First-principles data

[GGA-PBE] palladium, (111)-oriented surface, 11.4 Å film: mean distance to the nearest neighbour = 2.781 Å, distance between the film's outermost nuclei = 9.080 Å, shortest distance between two atoms = 2.777 Å